The (001) facet of Ca4Nb2O9 (P2_1/c, No. 14) was studied in DFT (r2SCAN), where its surface energy equals 0.99 J/m2.
The (321) facet of TiPd4Zn3 (Im-3m, No. 229) was studied in DFT (r2SCAN), where its surface energy equals 1.40 J/m2.
Within DFT (r2SCAN), ordered In0.5Ga1.5O3 (Cm, No. 8) is found to have a volume of 11.4 Å³/atom.
Hg2ZnS3 (Cmc2_1, No. 36) was studied in hybrid DFT (HSE06), where its theoretical band gap equals 1.26 eV.
Within an optimally tuned hybrid (PBE-based), Mg10Zn10W6ON24Te (P3, No. 143) is found to have a tuned share of exact exchange at short range of 33.4 % and a spread of the Wannier function that it's tuned on of 2.86 Å².
Li2CaC3 (I4/mmm, No. 139) was studied in DFT (r2SCAN), where its density equals 2.18 g/cm³, its energy above competing phases equals -15 meV/atom and its cohesive energy equals 4.87 eV/atom.
The (131) facet of Fe2As (Amm2, No. 38) was studied in DFT (r2SCAN), where its surface energy equals 0.75 J/m2.
Within DFT (r2SCAN), BaSi5PN9 (Cm, No. 8) is found to have a formation energy of -1.24 eV/atom.
Within DFT (r2SCAN), a neutral Pt vacancy defect in Pt8Ga (I4/mmm, No. 139) (Pt-rich chemical potentials) is found to have a formation energy of 0.45 eV.
UHfC2 (R-3m, No. 166) was studied in DFT (r2SCAN), where its largest atomic moment equals 0.82 μB, its magnetisation equals 0.00 T, its size of the spin polarisation at Fermi level equals 0.00 % and its lead of parallel spins over the best other order equals -17 meV per magnetic atom.
Within DFT (r2SCAN), Rh3Au2Al4 (I4/mmm, No. 139) is found to have a volume of 14.3 Å³/atom.
Within DFT (r2SCAN), the (110) facet of Ni37B36 (C2, No. 5) (spin-unpolarized) is found to have a surface energy of 1.51 J/m2.
Within r²SCAN+rVV10, Bi7Mg5Te16 (R3m, No. 160) is found to have a formation energy of -0.50 eV/atom.
Within DFT (r2SCAN), the (0001) surface of InHf4Sn2N3 (R-3m) is found to have a surface energy of 0.49 J/m2.
The (10-12) facet of Ga37As34 (P3m1, No. 156) was studied in r²SCAN+rVV10, where its surface energy equals 0.88 J/m2.
Pd4Au3In (P4/mmm, No. 123) was studied in DFT (r2SCAN), where its shear modulus equals 38 GPa and its Young's modulus equals 106 GPa.